DFT results

| compound | space group | theory | plasma energy of the conductivity under 0.5 eV by DMFT [eV] |
|---|---|---|---|
| cobalt hydride Co3H | P63/mmc | r²SCAN+DMFT at 600 K with a fixed double counting, paramagnetic, from the conductivity under 0.5 eV | 5.71 |
| Ti4ON3 | Pm-3m | r²SCAN+DMFT at 600 K with no U on the anions, paramagnetic, from the conductivity under 0.5 eV | 7.19 |
| scandium titanium nitride ScTi4N5 | Immm | r²SCAN+DMFT at 600 K with no U on the anions, paramagnetic, from the conductivity under 0.5 eV | 6.18 |
| intermetallic TbFe2Al | P-3m1 | r²SCAN+DMFT at 600 K with a fixed double counting, paramagnetic, from the conductivity under 0.5 eV | 3.84 |